Simulation summary

r2SCAN run on Hf3Ta2Co2 (C2/m) (remark: doubtful: it includes the strain energy of another functional's geometry) finished: formation energy from the elements = -0.09 eV/atom
PBEsol run on ZrAl2BaO6 (#148) finished: K_0 = 113 GPa
M08-HX run on BTe (#42), +1.12% shear, axes [010] and [100] (remark: doubtful: the k-points may have missed a band edge, or a crossing of bands) finished: theoretical electronic band gap = 3.82 eV
PBEsol run on IrMoTiSi3 (#38) finished: volume = 14.0 Å3/atom
PBEsol run on AlCu2Ag (#6) finished: DOS near E_F (about ±0.2 eV) = 0.282 states/eV per atom
PET-OMat-S (machine-learned potential) run on Ni4Co3 (#12) (remark: without LO-TO splitting) finished: highest-frequency Γ mode without LO–TO splitting = 260 cm⁻¹
r2SCAN+D3(BJ) run on GaHgCl4 (#2), uniaxial strain ε = +2.4% along [100] finished: volume = 27.0 Å3/atom
WC run on Fe2ZnAl (I4/mmm), no spin (remark: doubtful: it includes the strain energy of another functional's geometry) finished: E − E_FM (reference started ferromagnetic) = 353.9 meV per Fe atom
r2SCAN run on CrBiF6 (#148) (remark: doubtful: it relaxed to a cell whose proportions differ from the given one's by over 8%) finished: volume = 14.4 Å3/atom
r2SCAN+rVV10 run on Sc2Ir4SnGe (P4/nmm) finished: volume = 15.7 Å3/atom
DD-RSH-CAM run on B8P6SbAs (#38), ε = -3.6% along [001], all other strain components zero finished: theoretical electronic band gap = 1.30 eV
PBEsol run on PbNi5Ge (#123), in the unit cell of Pt5PbGe finished: C33 = 52.97 GPa, C44 = 18.01 GPa, VRH Poisson's ratio = 0.224, speed of sound (longitudinal, polycrystalline) = 2.731 km s⁻¹, transverse wave speed c_T in a polycrystalline solid = 1.629 km s⁻¹, θ_D from elastic constants = 210.3 K
r2SCAN run on SnGa4Se8 (#160) finished: formation energy from the elements = -0.51 eV/atom
HISS run on InAg4Ba2Si3 (#115) finished: DOS near E_F (about ±0.2 eV) = 0.408 states/eV per atom
PET-OMat-S (machine-learned potential) run on MnAg3Sc3Se8 (#166) finished: formation energy from the elements = -0.90 eV/atom
WC run on cubic perovskite sodium niobium oxide (remark: without LO-TO splitting) finished: highest-frequency Γ mode without LO–TO splitting = 534 cm⁻¹
HSEsol run on Ba2Mg4Ni2ZnCd (P4mm) finished: theoretical electronic band gap = 0.00 eV
r2SCAN run on TaGe2 (tantalum digermanide) (#62) finished: power reflection coefficient at 589 nm = 40.41 %, n(589 nm) = 3.862, n(193 nm) = 1.767, absorption index k at 193 nm = 3.338
rVV10 run on CB4Cl6O (#160), at 2 gigapascals finished: theoretical electronic band gap = 3.85 eV
PBEsol run on MgZnSi (P63/mmc) finished: formation energy from the elements = -0.01 eV/atom
PET-OMat-S+D3(BJ) (machine-learned potential) run on C2H6N10O2 (P-1), at 6 GPa (remark: doubtful: it relaxed to a cell whose proportions differ from the given one's by over 8%; without LO-TO splitting) finished: highest-frequency Γ mode without LO–TO splitting = 3078 cm⁻¹
PBEsol run on Li2PdS2 (Cmc21) finished: effective mass of electrons = 0.63 m0
GLLB-SC run on AlGa2ScN4 (#6), +4.5% shear, axes [100] and [010] (remark: doubtful) finished: hole effective mass (harmonic mean over directions) = 0.851 m0
r2SCAN run on FeCr5 (#65) (remark: doubtful) finished: formation energy from the elements = 0.14 eV/atom